First-principles data

PBEsol on HSE06 geometries predicts that an N vacancy (charge +3; 6.0 Å into the GaN from the interface at the N face (000-1) of GaN; nearest its centre are Ga at 2.4 Å, Ga at 2.4 Å and Ga at 2.4 Å) in a stack of Si3N4 on the polar faces of GaN (remark: atoms' shifts narrowly missed their lab check; one small model of the interface) has a defect-induced Ga 2p XPS binding energy shift in the initial-state approximation, averaged over 4 atoms located 2.4 Å from the center of the defect of 1.92 eV, a mean initial-state N 1s core-electron binding energy shift (ΔCEBE) induced by the defect on 10 atoms lying 3.2 Å from its centre, the lower in value of 2 classes at that radius of 1.29 eV, a defect-induced N 1s core-level binding energy shift (initial-state approximation, single atom at 3.2 Å from the defect centre, higher-valued of 2 groups there) of 1.33 eV, an initial-state shift in the 2p binding energy of one gallium atom caused by the defect centered 3.2 Å away of 1.16 eV and an initial-state shift in the 1s binding energy of one nitrogen atom caused by the defect centered 3.3 Å away of 1.26 eV.
PBEsol on HSE06 geometries gives a Ga dangling bond (backed by two As and one O) with added Cl (charge 0; 0.1 Å into the In0.5Ga0.5As from the interface; nearest its centre are Cl at 1.1 Å, Ga at 1.1 Å and O at 2.6 Å) in a stack of Al2O3 on cation-terminated In0.5Ga0.5As(001) (remark: atoms' shifts narrowly missed their lab check; one small model of the interface; the alloy is an ordered stand-in) an initial-state shift in the 2p binding energy of one gallium atom caused by the defect centered 1.1 Å away of 0.39 eV, an initial-state shift in the 1s binding energy of one oxygen atom caused by the defect centered 2.6 Å away of 0.14 eV, an initial-state shift in the 3d binding energy of one arsenic atom caused by the defect centered 2.8 Å away of 0.05 eV, an initial-state shift in the 3d binding energy of one arsenic atom caused by the defect centered 3.0 Å away of 0.10 eV, an initial-state shift in the 1s binding energy of one oxygen atom caused by the defect centered 3.2 Å away of -0.10 eV and an initial-state shift in the 2p binding energy of one aluminum atom caused by the defect centered 3.4 Å away of 0.04 eV.
PBEsol on HSE06 geometries predicts that a Ga dangling bond (backed by three N) with Ge in place of the Ga (charge +2; 1.3 Å into the GaN from the interface at the Ga face (0001) of GaN; nearest its centre are Ge at 0.0 Å, N at 1.8 Å and N at 1.8 Å) in a stack of Al2SiO5-covered GaN(0001) (remark: atoms' shifts narrowly missed their lab check; one small model of the interface) has a defect-induced Ga 2p BE shift without final-state effects (one atom 3.0 Å from the defect center, maximum signed value of the 3 site types there) of 1.25 eV, a defect-induced Ga 2p XPS binding energy shift in the initial-state approximation, averaged over 3 atoms located 3.2 Å from the center of the defect of 0.95 eV, a defect-induced Ga 2p XPS binding energy shift in the initial-state approximation, averaged over 3 atoms located 3.3 Å from the center of the defect of 0.91 eV, an initial-state shift in the 1s binding energy of one oxygen atom caused by the defect centered 3.4 Å away of 1.06 eV and a defect-induced N 1s XPS binding energy shift in the initial-state approximation, averaged over 2 atoms located 3.7 Å from the center of the defect of 0.76 eV.
PBEsol on HSE06 geometries predicts that an N vacancy (charge -1; 0.6 Å into the GaN from the interface; nearest its centre are Ga at 1.8 Å, Ga at 1.8 Å and Ga at 1.9 Å) in a stack of SiO2-covered GaN(1-100) (remark: atoms' shifts narrowly missed their lab check; one small model of the interface) has a defect-induced ΔEB(Ga 2p) (initial state, one atom 1.8 Å from the defect center, lower of 2 distinct values there) of -0.67 eV, a defect-induced Ga 2p core-level binding energy shift (initial-state approximation, single atom at 1.8 Å from the defect centre, higher-valued of 2 groups there) of -0.56 eV, an initial-state shift in the 2p binding energy of one gallium atom caused by the defect centered 1.9 Å away of -0.71 eV, an initial-state shift in the 2p binding energy of one silicon atom caused by the defect centered 2.1 Å away of -0.83 eV, an initial-state shift in the 1s binding energy of one oxygen atom caused by the defect centered 2.5 Å away of -0.38 eV and an initial-state shift in the 1s binding energy of one oxygen atom caused by the defect centered 2.9 Å away of -0.51 eV.
PBEsol on HSE06 geometries predicts that an O vacancy with added 2 H (charge +4; 6.3 Å into the amorphous InGaZnO4 from the interface; nearest its centre are Ga at 1.8 Å, O at 2.1 Å and O at 2.1 Å) in a stack of amorphous InGaZnO4 capped with amorphous Al2O3 (remark: atoms' shifts narrowly missed their lab check; one small model of the interface; includes a wider rearrangement of the stack; an unsure alignment; the passivant doesn't stay bonded at the defect) has an initial-state shift in the 2p binding energy of one gallium atom caused by the defect centered 1.8 Å away of 0.58 eV, a defect-induced ΔEB(O 1s) (initial state, one atom 2.1 Å from the defect center, lower of 2 distinct values there) of 0.65 eV, a defect-induced O 1s core-level binding energy shift (initial-state approximation, single atom at 2.1 Å from the defect centre, higher-valued of 2 groups there) of 0.83 eV, an initial-state shift in the 1s binding energy of one oxygen atom caused by the defect centered 2.4 Å away of 0.19 eV, an initial-state shift in the 2p binding energy of one gallium atom caused by the defect centered 2.4 Å away of 0.78 eV and an initial-state shift in the 1s binding energy of one oxygen atom caused by the defect centered 2.6 Å away of 0.54 eV.